Computed values

| Crystal | Space group | Case | measured | Method | Result |
|---|---|---|---|---|---|
| orthorhombic iron disilicide | - | - | smallest direct gap 0.87 eV (β, 77 K, optical measurements), density 4.93 g/cm³ (β, 300 K) | HSEsol | calculated E_g (direct) 1.75 eV; ρ_calc 5.24 g/cm3; energy relative to the most stable decomposition products -68 meV atom⁻¹ |
| half-Heusler LiCdP | - | - | - | the relaxation of a second structure type (r2SCAN) | DFT band gap in the ZrBeSi-type structure 0.54 eV |
| intermetallic V₇W | R3̄m | double counting: fixed, bands: pbesol, kelvin: 600 | - | PBEsol+DMFT at 600 K with a fixed double counting | percentage of magnetic-ion-derived states at the poorer edge of the DMFT gap E_g, reported as 0 if E_g is zero or set by a wide band 0.00 % |
| HgCd₂Se₂S | Cmc2₁ | - | - | the RPA on the bulk modulus (on r2SCAN's orbitals) | B_0 (RPA) 53.6 GPa |
| indium aluminum antimonide InAlSb₂ | P4̄m2 | - | - | derived from DFT (r2SCAN) | band gap of the r2SCAN starting point for G0W0 0.97 eV |
| LaSnF7 | P21/c | - | - | r2SCAN | G-modulus 25 GPa; modulus of elasticity in tension 61 GPa |
| intermetallic Fe₂Co₃Ga | P3̄m1 | - | - | r2SCAN+DMFT at 600 K with a fixed double counting, paramagnetic | DMFT spectral gap in the paramagnetic state 0.0 eV; largest equal-time local moment along one axis in DMFT 2.76 μB; maximum single-axis long-lived local moment of the paramagnetic phase from DMFT 2.55 μB |
| Sb₃AsTe₃ | R3m | - | - | r2SCAN | bulk modulus B_0 28 GPa |
| intermetallic Fe₃Co₄In | P4/mmm | - | - | r2SCAN | average volume per atom 12 A^3/atom |
| aluminum vanadium oxide AlV₃O₉ | C2/c | - | - | r2SCAN+U | net magnetization 0.0 μ_B/atom |
| cubic cobalt hexafluorozirconate | - | - | - | r2SCAN | ρ_calc 3.34 g/cm3; energy relative to the most stable decomposition products 25 meV atom⁻¹; cohesive energy of the solid 5.31 eV per atom |
| sodium magnesium antimonide NaMgSb | P4/nmm | - | - | HSE06 | calculated E_g (direct) 1.72 eV |
| MnCoSi2 | P21 | (101) surface | - | r2SCAN | surface energy σ 1.8 J/m^2 |
| silver platinum selenide AgPt₂Se₃ | P3̄m1 | - | - | HSE06 | net magnetization 0.0 μ_B/atom |
| intermetallic TiCoRuGa | F4̄3m | - | - | the RPA on the bulk modulus (on r2SCAN's orbitals) | B_0 (RPA) 206 GPa |
| intermetallic Zr₃V₄Fe₂ | P1̄ | - | - | PBEsol+DMFT at 600 K with a fixed double counting | percentage of magnetic-ion-derived states at the poorer edge of the DMFT gap E_g, reported as 0 if E_g is zero or set by a wide band 0.00 % |